Within r²SCAN+rVV10, tetragonal Cs$_{4}$OI$_{2}$ (I4/mmm, No. 139) is found to have a volume of 45 Å³ per atom. Within DFT-HSE06, monoclinic Hg$_{2}$CdS$_{3}$ (C2, No. 5) is found to have a volume of 26 Å³ per atom. Within DFT-r2SCAN, cubic Sc$_{3}$ZrC$_{3}$O (Pm-3m, No. 221) is found to have a volume of 12 Å³ per atom. hexagonal Ba$_{3}$Al$_{2}$Si$_{3}$ (P-62m, No. 189) was studied in vdW-DF3-opt2, where its volume equals 30 Å³ per atom. Within DFT-r2SCAN, cubic BaSrZnGe (F-43m, No. 216) is found to have a volume of 31 Å³ per atom. Within DFT-r2SCAN, tetragonal LiCuSb (P4/nmm, No. 129) is found to have a volume of 18 Å³ per atom. Sr2Cu2O5 (P2/c) was studied in r²SCANh, where its volume equals 14 Å³ per atom. Within r²SCAN+rVV10, chalcopyrite BeSnN$_{2}$ is found to have a volume of 11 Å³ per atom. orthorhombic BaZnBr$_{4}$ (Pnna, No. 52) was studied in DFT-r2SCAN, where its volume equals 34 Å³ per atom. monoclinic Rb$_{3}$Ca$_{2}$VMo$_{2}$O$_{12}$ (C2/c, No. 15) was studied in DFT-r2SCAN, where its volume equals 18 Å³ per atom. Within DFT-r2SCAN, tetragonal Mg$_{2}$PtH (I4/mcm, No. 140) is found to have a volume of 14 Å³ per atom. Within DFT-r2SCAN, tetragonal HfNb$_{14}$O$_{33}$ (P-4m2, No. 115) is found to have a volume of 13 Å³ per atom.